Simulation summary

When rubidium hexafluorouranate(IV) (Rb2UF6) (space group P-62m) is calculated with BEEF-vdW, the minimum optical phonon frequency ω_min at the Γ point (imaginary modes negative) is 49.41 cm-1.
When CoPd2Ge4 (space group C2/m) is calculated with MACE-MPA-0 (machine-learned potential), the minimum optical phonon frequency ω_min at the Γ point (imaginary modes negative) is 70.79 cm-1.
When ordered MnIn0.5Ga0.5 (space group P4/mmm) is calculated with SevenNet-l3i5 (machine-learned potential), the minimum optical phonon frequency ω_min at the Γ point (imaginary modes negative) is 74.94 cm-1.
We ran AM05 on BaSrAgP (space group F-43m) and found that its minimum optical phonon frequency ω_min at the Γ point (imaginary modes negative) is 91.05 cm-1.
We ran DFT (PBEsol) on WPt4 (space group I4/m) and found that its minimum optical phonon frequency ω_min at the Γ point (imaginary modes negative) is 116.9 cm-1.
We ran SevenNet-0 (machine-learned potential) on Cu6Si2O7 (space group P2/c) and found that its minimum optical phonon frequency ω_min at the Γ point (imaginary modes negative) is -34.15 cm-1.
We ran PET-OMAD-S (machine-learned potential) on Sc4InC2Pb (space group P-6m2) and found that its minimum optical phonon frequency ω_min at the Γ point (imaginary modes negative) is 36.75 cm-1.
We ran PET-OMat-S (machine-learned potential) on CuHgGe2P3As (space group P1) and found that its minimum optical phonon frequency ω_min at the Γ point (imaginary modes negative) is 54.02 cm-1.
We ran PET-OMat-S (machine-learned potential) on Mn5Ru (space group P-62m) and found that its minimum optical phonon frequency ω_min at the Γ point (imaginary modes negative) is 143.4 cm-1.
We ran MACE-MPA-0 (machine-learned potential) on ordered HgS0.25Se0.25Te0.5 (space group I-4) and found that its minimum optical phonon frequency ω_min at the Γ point (imaginary modes negative) is 19.88 cm-1.
When Zr2TiWSi4 (space group Pm) is calculated with MACE-MPA-0 (machine-learned potential), the minimum optical phonon frequency ω_min at the Γ point (imaginary modes negative) is 93.93 cm-1.
We ran SevenNet-0 (machine-learned potential) on Cu2Al9 (space group P2_1/c) and found that its minimum optical phonon frequency ω_min at the Γ point (imaginary modes negative) is 54.37 cm-1.